DFT results

Zr5TiO6 (P-6) | DFT-PBEsol (remark: doubtful: it includes the strain energy of another functional's geometry) | TiO–ZrO mixing energy (P-62m endmembers as reference): 20.48 meV atom⁻¹